r2SCAN predicts that the (100) surface plane of Cs1 Na1 Sb1 (space group I4/mmm) (film thickness 5.5 Å) has an electronic density of states near the Fermi level (within about 0.2 eV) of 0.472 states/eV per atom.
LDA predicts that silver at the iridium position (Ag_Ir) in Ir1 Mn1 Pt2 (space group P4/mmm) (1 out of 8) has an electronic density of states near the Fermi level (within about 0.4 eV) of 0.903 states/eV per atom, a spin polarization near EF of -0.28 %, a net magnetic moment of the simulation cell (spin only) of 0.303 μB and a maximum local spin moment of 3.461 μB.
r2SCAN predicts that Ca2 Ge1 N2 Rh2 Si1 (space group P2_1/m) has a unit-cell parameter a of 7.785 Å, a b-axis lattice constant of 3.893 Å, a c of 8.482 Å, a crystallographic density Dx of 5.357 g/cm^3, an average nearest-neighbor distance ⟨dNN⟩ of 2.032 Å and a conventional-cell β of 90.05 degrees.
r2SCAN predicts that Be2 S1 Se4 Zn3 (space group Imm2) has a cell volume per atom of 20 Å³ per atom.
PET-OMat-S (machine-learned potential) gives KTmS2 (space group R-3m) a heat of formation of -1.9 eV per atom.
PBEsol predicts that Ru1 V4 W1 (space group Cmmm) has a min. optical phonon freq. at Γ (imag. as negative) of 180.9 cm⁻¹.
r2SCAN predicts that C4 Ti2 W1 Zr1 (space group C2/m) has a mean Ti–neighbor distance (6 nearest neighbors) of 2.194 Å.
PET-MAD-S 1.6 (machine-learned potential) predicts that Ge3 Si1 Ti1 W1 (space group C2) has a cell volume per atom of 15 Å³ per atom.
PBEsol gives Cd substituting for Ga (site 7 of 7) in Ga7P2As3Sb2 (space group P1) (1 in 14) (remark: doubtful) a net magnetic moment of the simulation cell (spin only) of 0.189 μB and a maximum local spin moment of 0.034 μB.
LDA gives copper at the rhodium position (Cu_Rh) in Co2 Nb1 Rh1 (space group P4/mmm) (1 out of 8) (remark: doubtful: the cells may differ in a second way, such as a distortion that only some of them made, so their differences needn't come from the stated change) an electronic density of states near the Fermi level (within about 0.4 eV) of 0.963 states/eV per atom.
HSE06 predicts that nickel at the lithium position (Ni_Li) in lithium niobite (space group P6_3/mmc) (1 out of 8) (remark: doubtful) has a calculated maximum bandgap in the neighbourhood of the Fermi energy of 1.574 eV.
r2SCAN+rVV10 predicts that sodium at the indium position (Na_In) in tetragonal AISe (1 out of 8) has a substitutional energy of 1.2 eV.
PBEsol+DMFT gives gupeiite (triiron silicide) a largest paramagnetic-state d-shell local moment at long times of 2.301 μB and a maximum instantaneous local moment of a d shell of 2.579 μB.
r2SCAN gives Tl2HfCl4I2 (space group C2/m) a cell volume per atom of 33 Å³ per atom.
Experiment gives undoped V2O5 (Pmmn) a band gap of 2.1 eV. HSE06 gives manganese at the vanadium position (Mn_V) in α-divanadium pentoxide (1 out of 8) (remark: doubtful) a calculated maximum bandgap in the neighbourhood of the Fermi energy of 2.820 eV.
PET-OMat-S (machine-learned potential) gives Mn1 Rh1 Te1 (space group F-43m) a bulk modulus B of 106 GPa.